Calculated properties

crystal  symmetry  system  method  result
Fe14Pd44BeSi  Pm, no. 6  -  DFT (r2SCAN)  density 10.65 g/cm³; energy above competing phases 29 meV/atom; cohesive energy 4.41 eV/atom; states at Fermi level 0.43 per eV per atom
Ga6Te5Se  Cmc2_1, no. 36  -  r2SCAN+rVV10  formation energy -0.4 eV per atom
Zr7MoN8  Fm-3m, no. 225  -  DFT (r2SCAN)  volume 12 Å³ per atom
Rb2Ta2WTeO12  C2/m, no. 12  -  hybrid DFT (HSE06)  volume 15 Å³ per atom
ZrGaGe  Cmcm, no. 63  -  DFT (r2SCAN)  magnetic moment 0.0 μB per atom
CuInZrS3  Cmcm, no. 63  -  DFT (r2SCAN)  formation energy -1.1 eV per atom
Li2ThTe3  Fddd  -  DFT (r2SCAN)  volume 30 Å³ per atom
CuNbO3  R-3, no. 148  -  DFT (r2SCAN)  magnetic moment 0.0 μB per atom
OsBeSi  I4mm  -  hybrid DFT (HSE06)  calculated least direct gap 2.37 eV; calculated band gap with spin-orbit coupling 1.17 eV
Cu3PTe4  I-42m, no. 121  (211) surface  r2SCAN+rVV10  surface energy 0.5 J/m²
LaNi4Si  Cmmm, no. 65  (130) surface, spin-restricted  DFT (r2SCAN)  surface energy 1.7 J/m²
Ge3Te2O12  P-6, no. 174  (0001) surface  DFT (r2SCAN)  surface energy 0.8 J/m²